- CaSn (I4/mmm, tetragonal): r2SCAN ω_p 4.53 eV, v_F,rms 8.27 ×10⁵ m/s, ρλ 20.8 ×10⁻¹⁶ Ω m², minimum plasma frequency 2.80 eV, largest principal value of ω_p 5.19 eV, product of resistivity and electron mean free path along the most favourable axis 16.0 ×10⁻¹⁶ Ω m²
- BaCuAmS₃ (Cmcm, orthorhombic): r2SCAN ω_p 1.35 eV, v_F,rms 1.98 ×10⁵ m/s, ρλ 58.0 ×10⁻¹⁶ Ω m², minimum plasma frequency 0.43 eV, largest principal value of ω_p 1.95 eV, product of resistivity and electron mean free path along the most favourable axis 28.9 ×10⁻¹⁶ Ω m²
- Pd6Pt5Sn (Cmmm): r2SCAN ω_p 4.91 eV, v_F,rms 3.56 ×10⁵ m/s, ρλ 8.65 ×10⁻¹⁶ Ω m², minimum plasma frequency 4.40 eV, largest principal value of ω_p 5.39 eV, product of resistivity and electron mean free path along the most favourable axis 7.53 ×10⁻¹⁶ Ω m²
- LaNi2Ga2 (I4/mmm): r2SCAN ω_p 5.20 eV, v_F,rms 4.85 ×10⁵ m/s, ρλ 9.28 ×10⁻¹⁶ Ω m², minimum plasma frequency 3.54 eV, largest principal value of ω_p 5.86 eV, product of resistivity and electron mean free path along the most favourable axis 7.32 ×10⁻¹⁶ Ω m²